First-principles data

Ag2Se (Fm-3m, cubic) | DFT (r2SCAN) | unit-cell edge length a: 6.391 Å | calculated density: 7.498 g/cm^3 | mean nearest-neighbor separation: 2.768 Å | mean nearest-neighbour (NN) distance of silver for a coordination number of 4: 2.768 Å [experimental value: Ag2Se (orthorhombic, P212121): density = 8.2 g/cm³]
Cd2MgHgS2Se2 (Pm) | DFT (PBEsol) | E_mix (ref. CdMgSSe and CdHgSSe, both P3m1): 1.916 meV atom⁻¹
S2Se2VW (P-6m2, hexagonal), neutral selenium-site vacancy, 24-atom cell, chemical potentials of the pure elements | PET-OMat-S (machine-learned potential) (remark: doubtful: it includes the strain energy of another functional's geometry) | formation energy E_f: 2.66 eV
ordered Zr0.5Ti0.5N (R-3m, rhombohedral), (11-20) surface plane, 6.2 Å thick film | DFT (PBEsol) | workfunction: 2.97 eV
hexagonal delafossite CuO2Sc, (11-20) surface plane, 4.8 Å thick film | DFT (PBE) | ionization energy: 3.92 eV
BaAl2 (Fd-3m), neutral Ba vacancy, 24-atom cell | DFT (PBEsol) | average DOS within approximately ±0.4 eV of the Fermi level: 0.533 states/eV per atom
Li2HfVO4 (P4/mmm) | PET-OMat-S (machine-learned potential) | compression modulus: 172 GPa
CoNi2Si6 (Immm, orthorhombic), (100) surface plane, 5.7 Å thick film | DFT (r2SCAN) | workfunction: 4.97 eV
Al4CuPt (R-3m, rhombohedral) | LAK | average DOS within approximately ±0.4 eV of the Fermi level: 0.329 states/eV per atom
CdHg2Se3 (C2, monoclinic), neutral selenium-site vacancy (3-fold site), supercell of 24 atoms | DFT (PBEsol) | avg. 1NN radial relaxation around the defect (+ outward, − inward): -0.137 Å | largest displacement magnitude among host-lattice atoms: 0.926 Å
PtSe8Sn2Zr (P2/m, monoclinic) | r2SCAN+D3(BJ) | formation energy per atom: -0.67 eV/atom
calcite-type BGaO3 (R-3c, rhombohedral), zinc incorporated on the boron sublattice, substitution level 1/8 | DFT (PBE) | net magnetic moment of the simulation cell (spin only): 1 μ_B | highest spin moment of any atom: 0.177 μ_B
As2In5PSb2 (R3m, rhombohedral) | DFT (PBE) | mean atomic volume: 31.6 A^3/atom
O3SrTi (Amm2, orthorhombic), neutral titanium-site vacancy, supercell of 30 atoms | DFT (PBE) | highest spin moment of any atom: 0.549 μ_B
GaHg2Pb2Pt (R-3m, rhombohedral), silver incorporated on the platinum sublattice, substitution level 1/4 | DFT (PBE) | average DOS within approximately ±0.4 eV of the Fermi level: 0.378 states/eV per atom
Al2GeO7Si (Cm, monoclinic), (010) surface plane, 7.8 Å thick film | SevenNet-0+D3(BJ) (machine-learned potential) | surface energy: 1.79 J m-2
CrAu4 (I4/m), (110) surface, 9.2 Å film | RPBE | average DOS within approximately ±0.2 eV of the Fermi level: 0.427 states/eV per atom | near-E_F spin polarization: 30.70 % | highest spin moment of any atom: 4.061 μ_B
AgCl5Na4 (C2/m, monoclinic) | DFT (r2SCAN) | unit-cell edge length a: 6.825 Å | cell parameter along the b axis: 19.68 Å | lattice parameter c: 3.953 Å
rock-salt SSr, (001) surface plane, 11.8 Å thick film | DFT (r2SCAN) | computed VBM–CBM gap: 2.81 eV [experimental value: bulk SSr (rock salt, Fm-3m): band gap = 4.3 eV (indirect)]
wurtzite AlP (P63mc, hexagonal), (10-10) surface plane, 6.7 Å thick film | hybrid DFT (HSE06) | computed lowest direct band-gap energy E_dir: 2.903 eV [experimental value: bulk AlP (zincblende, F-43m): smallest direct gap = 3.62 eV (300 K, excitonic gap, photoluminescence)]
PdZn (R-3m, rhombohedral), (11-20) surface plane, 7.1 Å thick film | DFT-LDA | surface energy: 1.69 J m-2
MoTi (Cmmm, orthorhombic), (010) surface plane, 11.7 Å thick film | DFT (PBE) | surface energy: 2.16 J m-2
CdO3Sn (C2/m, monoclinic), neutral tin-site vacancy, supercell of 30 atoms | DFT (PBEsol) | avg. 1NN radial relaxation around the defect (+ outward, − inward): 0.071 Å | largest displacement magnitude among host-lattice atoms: 0.578 Å
maslovite (BiPtTe), (001) surface plane, 10.1 Å thick film | DFT (PBE) | average DOS within approximately ±0.2 eV of the Fermi level: 0.428 states/eV per atom
TaW2 (Fmmm, orthorhombic) | PET-OMat-S (machine-learned potential) | mean atomic volume: 16.8 A^3/atom
GeLaPt2Si (Pmm2, orthorhombic), (010) surface plane, 15.1 Å thick film | DFT (PBE) | computed VBM–CBM gap: 0.00 eV
Ga3PSb2 (Imm2, orthorhombic) | DFT (r2SCAN) | unit-cell edge length a: 4.175 Å | cell parameter along the b axis: 12.52 Å | lattice parameter c: 5.895 Å | calculated density: 5.214 g/cm^3 | mean nearest-neighbor separation: 2.464 Å | minimum nearest-neighbour distance: 2.365 Å
LaB12Pb (P4/mmm), neutral B vacancy (site 2 of 3), 28-atom cell, from the pure elements | DFT-LDA (remark: doubtful: it includes the strain energy of another functional's geometry) | formation energy E_f: 3.37 eV
1T-Se2Ti, ultrathin sheet, 1L nanosheet | DFT-LDA | cleavage energy: 0.30 J m-2
1T-PtSe2, niobium incorporated on the platinum sublattice, biaxial ε_∥ = +2.4% on (0001), doping level 1/9 | DFT (PBE) | average DOS within approximately ±0.4 eV of the Fermi level: 0.331 states/eV per atom
Rb2PdAgF6 (I4/mmm), (100) surface, 6.1 Å film | DFT (PBEsol) | workfunction: 5.43 eV
rock-salt ClCs, rubidium incorporated on the cesium sublattice, substitution level 1/16 | DFT-LDA | substitution energy: 0.18 eV